With r²SCAN, we obtain for Ca2Ga2Al2Se3S5 (P1, no. 1) a calculated band gap of 1.67 eV.

With r²SCAN, we obtain for MgCu2HfTe4 (I-42m, no. 121) a volume of 29.9 Å³ per atom.

With GGA-PBEsol, we obtain for HfIr2Ga (I4/mmm, no. 139) (-2.4% biaxial strain in the (001) plane) a density of states within about 0.2 eV of the Fermi level of 0.310 states/eV per atom, a mean Fermi velocity of 7.572 10⁵ m/s, an energy relative to the unstrained cell of 17.68 meV/atom and a mean in-plane stress, positive in tension of -7.499 GPa.

With HSE, we obtain for CdBe3S3Se (Pmm2, no. 25) a lattice constant a of 3.612 Å, a lattice constant b of 3.612 Å, a lattice constant c of 10.66 Å, a density of 3.757 g/cm³, a mean distance to the nearest neighbour of 2.193 Å and a shortest distance from Cd to its first shell of neighbours of 2.502 Å.

With MS2, we obtain for MgZrIrNi (F-43m, no. 216) (remark: doubtful: it includes the strain energy of another functional's geometry) an energy of formation of -0.48 eV per atom.

With GGA-PBEsol, we obtain for MgLaNi2Si2 (P-3m1, no. 164) a bulk modulus of 110 GPa.

With DFT-LDA, we obtain for MgCdHg2Te4 (P-42m, no. 111) (remark: doubtful: it includes the strain energy of another functional's geometry) an energy of formation of -0.36 eV per atom.

Calculations on La6Zn4AlIn (I4/mmm) with GGA-PBEsol yield an elastic constant C33 of 69.19 GPa, an elastic constant C44 of 38.04 GPa, a Poisson's ratio (Hill average) of 0.294, a longitudinal speed of sound in a polycrystal of 3.616 km/s, a transverse speed of sound in a polycrystal of 1.952 km/s and an elastic Debye temperature of 218.8 K.

Calculations on NbNi3 (Pm-3n) with PET-OMat-S (machine-learned potential) (remark: without LO-TO splitting) yield a top optical phonon of 354 cm⁻¹.

Calculations on C4Nb5Mo3 (Cm, no. 8) with BEEF-vdW yield a density of states within about 0.4 eV of the Fermi level of 0.454 states/eV per atom and an energy of mixing from CMo2 and CNb2 in the P-3m1 structure of -26.52 meV/atom.

With DFT-LDA, we obtain for Pd2AgGa (P4/mmm, no. 123) a density of states within about 0.4 eV of the Fermi level of 0.302 states/eV per atom.

With vdW-DF2, we obtain for BaLaHf2O5 (P4/mmm) a calculated band gap of 0.00 eV.